DFT results

Task: estimate the rev-vdW-DF2 result for Rh(C2H4)–acac bond cleavage in Rh(C2H4)(acac)*, leaving Rh(C2H4)* and acac*, on Rh(111) (acac: acetylacetonate) (remark: this method puts whole depositions too far uphill).
Answer: reaction energy (each species adsorbed separately) 0.02 eV

Task: estimate the r²SCAN+rVV10//rev-vdW-DF2 result for the reaction Sc(Me-amd)* → Sc* + Me-amd* on Sc/Si-terminated ScSi(010) (axes c < a < b) (Me-amd: N,N'-dimethylacetamidinate) (remark: the same calculation in rev-vdW-DF2 missed its lab check; the program warned about an electronic state).
Answer: activation barrier from the adsorbed reactant 1.52 eV

Task: estimate the HSE06-D3(BJ)//r²SCAN+rVV10 result for the etch step (*Si)2(*SiCl)SnCl + HCl(g) → (*Si)2SnCl2 + *SiHCl (HCl breaking the Sn-Si dimer bond; Sn in place of the reacting Si atom) on chlorine-passivated Si(100)-2×1 surface with one chlorine atom on each dimer atom (1.18 nm² surface cell) (remark: not checked against measurements).
Answer: adsorption energy before reaction (negative if bound) -0.21 eV and reaction energy (from the separated reactants to the product) 0.20 eV

Task: estimate the PBEsol ΔSCF on r²SCAN+rVV10 geometries result for a surface Mg atom (bonded to 5 O, and to N of the adsorbate; level with the adsorbate-free surface's top heavy atom) beside reacted trisilylamine (rearranged) on MgO(100) (clean surface) (adsorbate coverage of 0.71 per nm²) (remark: its lab check passed, but had no case like this; other products may be lower).
Answer: core-level Mg 2p3/2 binding-energy shift (relative to the substrate's own line) 0.33 eV

Q: What does CCSD(T)//ωB97X-D3(BJ) give for the dissociation of HfClBr into HfBr and Cl in the gas phase (remark: not checked against measurements)?
A: The bond dissociation energy at 0 K is 5.19 eV.

Task: estimate the r²SCAN result for Ru impurity in hexagonal Zr [P6_3/mmc] (remark: this method missed its lab check on differences between solutes).
Answer: equilibrium activation energy of diffusion by vacancies, from its most stable site 2.94 eV

Task: estimate the rev-vdW-DF2 result for the reaction RuCl(CO)3* → Ru(CO)3* + Cl* on Al-terminated RuAl(100).
Answer: Ru-Cl distance in the transition state (breaking bond) 2.89 Å, magnitude of the transition state's imaginary frequency (rigid slab) 86 cm-1, net Bader charge on the adsorbate in the transition state -1.79 e and zero-point correction to the forward barrier 0.00 eV

Q: What does r²SCAN with HSE06 band edges give for P_{i} in ZnO (remark: a lower state may be missing; the host's gap may be too narrow)?
A: The transition level above valence band (+1/0) is 2.29 eV and the transition level below conduction band (+1/0) is 0.26 eV.

Q: What does scalar-relativistic r²SCAN give for a free pair of neutral iodine and tungsten atoms (minimum-energy electronic state among those found)?
A: The energy of the next electron configuration found above the lowest (0.45 Å apart) is 0.75 eV, the energy of the next electron configuration found above the lowest (0.5 Å apart) is 0.85 eV, the energy of the next electron configuration found above the lowest (0.7 Å apart) is 0.80 eV, the energy of the next electron configuration found above the lowest (0.9 Å apart) is 0.45 eV, the energy of the next electron configuration found above the lowest (1 Å apart) is 0.46 eV and the energy of the next electron configuration found above the lowest (1.1 Å apart) is 0.91 eV.

Task: estimate the CCSD(T)//ωB97X-D3(BJ) result for the ionizing electron–CF3OCHF2 collision yielding a rearranged CHF2O cation, neutral CF3 and 2 free electrons in the gas phase (parent molecule: difluoromethyl trifluoromethyl ether).
Answer: thermochemical threshold energy at 0 K 11.86 eV

Task: estimate the detailed balance with unit sticking on r²SCAN+rVV10//rev-vdW-DF2 result for TaCp(CO)4 adsorbed on Si-terminated TaSi2(10-12) (remark: the same calculation in rev-vdW-DF2 missed its lab check on binding energies; the surface itself rearranges).
Answer: log10 of the desorption rate constant in s⁻¹ (200 °C) 5.4, log10 of the desorption rate constant in s⁻¹ (300 °C) 7.9 and log10 of the desorption rate constant in s⁻¹ (400 °C) 9.6

Q: What does r²SCAN+rVV10 on rescaled r²SCAN geometries give for phosphorus hopping between interstitial positions in orthorhombic NiSi [Pnma] (host Ni pushed off its site and replaced by P in the relaxed initial state) (remark: not checked against measurements; reaching this path from the most stable site may cost more)?
A: The migration barrier for diffusion in three dimensions (without zero-point energy) is 1.89 eV and the migration barrier for diffusion in three dimensions (with zero-point energy from r2SCAN) is 1.87 eV.

Task: estimate the r²SCAN result for C_{S} in 2H-MoS2 [P6_3/mmc] (2H polytype, at the measured lattice, charge 0, atom: Mo with 1 C at 2.02 Å and 5 S at 2.41 to 2.44 Å, 2.0 Å from the defect).
Answer: Bader charge of Mo (ground state) 1.32 e and change in the Bader charge of Mo (from the perfect crystal) 0.06 e

Task: estimate the r²SCAN + harmonic transition-state theory result for oxygen atom at a regular site near the amorphous Al2O3/amorphous InGaZnO4 interface (2.5 Å into the amorphous InGaZnO4 from interface 2, total charge +1, reaction: O-H → H on another O, sought towards the channel's middle) (remark: one path at one site in one model; only H's modes are counted; no tunnelling; not checked against measurements).
Answer: kinetic isotope effect on the reverse rate, hydrogen over deuterium (at 125 °C) 3.9 and kinetic isotope effect on the reverse rate, hydrogen over deuterium (at 400 °C) 2.4

Q: What does PBE0-D3(BJ)//ωB97X-D3(BJ) give for the gas-phase dissociation GaCl2(NMe3) → GaCl2 + NMe3 (remark: not checked against measurements)?
A: The bond dissociation energy at 0 K is 1.19 eV.

Task: estimate the LAK on r²SCAN geometries result for an O atom (bonded to 2 In and 1 Ga; 2.67 Å from the defect) at an O vacancy holding one H (charge +1; as H on metal; the missing O was bonded to 1 In, 2 Ga and 1 Zn; nearest metals Ga at 1.8 Å, Zn at 2.1 Å, In at 2.3 Å, Ga at 2.3 Å and Ga at 3.4 Å) in amorphous InGaZnO4 (remark: such values missed their lab check; a learned potential made the glass).
Answer: quadrupole coupling C_Q of ¹⁷O 4.77 MHz

Task: estimate the ωB97M-V//ωB97X-D3(BJ) result for the gas-phase dissociation Hf(NMe2)3(OiPr)⁻ → Hf(NMe2)2(OiPr) + NMe2⁻ (remark: not checked against measurements; the ion is at best metastable).
Answer: dissociation energy at 0 K 2.96 eV

Task: estimate the PBEsol on HSE06 geometries result for a Va_{O}-Mg_{In} pair in c-In2O3 (charge +2, spin 1/2, on the In site with 6 O at a mean 2.19 Å, about C1 symmetry, nucleus: In with 6 O at 2.15 to 2.26 Å, 2.26 Å from the atom with the most spin).
Answer: quadrupole coupling eQVzz/h of ¹¹⁵In 135 MHz and net spin on the atom (in its Voronoi cell) -0.003 electrons

Q: What does LAK on r²SCAN geometries give for an In atom (bonded to 5 O; 3.65 Å from the defect) at an O vacancy (charge 0; the missing O was bonded to 3 In; nearest metals In at 1.8 Å, In at 2.3 Å, In at 2.3 Å, In at 3.1 Å and In at 3.6 Å) in amorphous mixed oxide of indium, gallium and zinc in the atomic proportions 10:1:1 (remark: such values missed their lab check, which had only other elements; a learned potential made the glass; it may ionize in a larger cell)?
A: The quadrupole coupling C_Q of ¹¹⁵In is -125 MHz.

Q: What does LAK on r²SCAN geometries give for an O atom (bonded to 2 Ga and 1 Zn; 2.18 Å from the defect) at an O vacancy (charge +2; the missing O was bonded to 3 Ga and 1 Zn; nearest metals Ga at 2.1 Å, Ga at 2.3 Å, Ga at 2.8 Å, Zn at 2.9 Å and Ga at 3.1 Å) in amorphous Ga-Zn oxide (Ga:Zn = 5:1) (remark: such values missed their lab check; a learned potential made the glass; includes a lasting rearrangement of the glass)?
A: The quadrupole coupling C_Q of ¹⁷O is 4.09 MHz.

Q: What does HISS give for interstitial H in zinc-blende SiGe [F-43m] (an ordered alloy, net spin 1 μB at charge 0 and 0 μB at charge -1) (remark: one charge is never the lowest (negative U))?
A: The mass-weighted displacement ΔQ between the charge states (0/-1) is 2.42 amu^½ Å and the largest displacement of an atom between the charge states (0/-1) is 0.24 Å.

Q: What does PW6B95-D3(BJ)//ωB97X-D3(BJ) give for an intermediate of the gas-phase ligand exchange Mo(CH2CHCH2)Cp(CO)2 + AlH3 → MoH(CH2CHCH2)(CO)2 + AlH2Cp (S = 0, new bonds formed and old bonds not yet broken) (remark: not checked against measurements)?
A: The enthalpy at 298 K relative to the separated reactants is -34.7 kJ/mol.

Task: estimate the r²SCAN on r²SCAN+rVV10 geometries result for an F atom (bonded to 3 W of the surface; one of 2 alike) of reacted SF6 (split into FS (on W) and 5 × F (on W)) on clean W(110) (adsorbate coverage of 0.88 per nm²) (remark: other products may be lower).
Answer: Bader charge of F (ground state) -0.74 e, Bader charge of F (with the core hole, counting its charge) -0.09 e, adsorbate's gain of Bader electrons with the core hole (which overstates the charge transfer) 0.41 and range of the initial-state F 1s shifts over the like atoms (highest less lowest) 0.21 eV

Q: What does r²SCAN give for the hcp Ru (11-24)[1-100] symmetrical tilt grain boundary containing O (boundary loaded with 1.55 solute atoms per nm²) (remark: this method missed its lab check)?
A: The segregation energy from its most stable site in bulk Ru (negative if bound) (most stable site) is -1.96 eV.